{"formula": "K2SrCdBiSb", "sg": "I2_12_12_1", "xc": "r2SCAN meta-GGA", "remark": "doubtful", "orientationally averaged effective hole mass (harmonic average) [m0]": 0.319}
{"formula": "Mg2Pb2Se3Te", "sg": "Cm", "xc": "r2SCAN meta-GGA", "orientationally averaged effective hole mass (harmonic average) [m0]": 0.376}
{"formula": "MgCd2HgS4", "sg": "P3m1", "xc": "r2SCAN meta-GGA", "orientationally averaged effective hole mass (harmonic average) [m0]": 0.380}
{"formula": "RbCsMgBr2Cl2", "sg": "I4mm", "xc": "TASK", "orientationally averaged effective hole mass (harmonic average) [m0]": 2.277}
{"formula": "Mg3HfTi2N6", "sg": "C2/m", "xc": "LAK", "orientationally averaged effective hole mass (harmonic average) [m0]": 0.461}
{"formula": "RbTlSiSe3", "sg": "P1", "xc": "r2SCAN meta-GGA", "orientationally averaged effective hole mass (harmonic average) [m0]": 1.353, "frequency of the highest optical mode at Γ in the computed cell [cm⁻¹]": 463.0, "mixing enthalpy with respect to P-1 Tl2SiSe3 and P-1 Rb2SiSe3 [meV atom⁻¹]": -3.090}
{"formula": "Rb5NaSOTe", "sg": "P4mm", "xc": "r2SCAN meta-GGA", "remark": "doubtful", "orientationally averaged effective hole mass (harmonic average) [m0]": 2.139}
{"formula": "AlB2N2P", "sg": "I-4m2", "xc": "MS2", "orientationally averaged effective hole mass (harmonic average) [m0]": 0.438}